Computed values

MS2 run on Tl4As3 (R-3m) finished: density of states N(E) averaged over approximately EF ± 0.2 eV = 0.523 states/eV per atom
PBE run on Lu2NiAlO6 (P4/mmm), under 4.5 GPa finished: density of states N(E) averaged over approximately EF ± 0.2 eV = 0.093 states/eV per atom, spin polarisation near the Fermi level = 2.09 %
PBEsol run on CdSnSb2 (P3m1), uniaxially strained by +2% along [0001] finished: density of states N(E) averaged over approximately EF ± 0.2 eV = 0.289 states/eV per atom, energy difference ΔE with respect to the unstrained lattice = 1.764 meV per atom, axial stress under uniaxial loading (tensile positive) = 1.137 GPa
PBEsol run on TiNb4C2N3 (R3m) finished: density of states N(E) averaged over approximately EF ± 0.2 eV = 0.408 states/eV per atom
PBE run on ordered Hf0.25Zr0.25Ti0.5N (R3m) finished: density of states N(E) averaged over approximately EF ± 0.2 eV = 0.355 states/eV per atom
SCAN run on Nb2CSn MAX phase (P6_3/mmc) finished: density of states N(E) averaged over approximately EF ± 0.2 eV = 0.400 states/eV per atom
rSCAN run on orthorhombic PtSi (Pnma), +2% uniaxial strain along [010] finished: density of states N(E) averaged over approximately EF ± 0.2 eV = 0.209 states/eV per atom
PBE run on PdPb2 (I4/mcm), under 1.5 GPa finished: density of states N(E) averaged over approximately EF ± 0.2 eV = 0.480 states/eV per atom
PBEsol+D3(BJ) run on fluorite-type LuH2 (Fm-3m), -3% biaxial strain in the (001) plane finished: density of states N(E) averaged over approximately EF ± 0.2 eV = 0.185 states/eV per atom, ⟨vF⟩ = 7.352 10⁵ m/s, energy difference ΔE with respect to the unstrained lattice = 9.611 meV per atom, avg. in-plane stress (+ = tension) = -5.138 GPa
PBEsol run on AlAgCu (Imma) finished: density of states N(E) averaged over approximately EF ± 0.2 eV = 0.257 states/eV per atom
PBEsol run on Fe2OSe (R-3m) finished: density of states N(E) averaged over approximately EF ± 0.2 eV = 0.910 states/eV per atom, ⟨vF⟩ = 2.352 10⁵ m/s, spin polarisation near the Fermi level = -38.84 %, maximum local spin moment = 2.814 Bohr magnetons
TPSS run on Ti2HfCN2 (P3m1), +1% biaxial strain parallel to (0001) finished: density of states N(E) averaged over approximately EF ± 0.2 eV = 0.367 states/eV per atom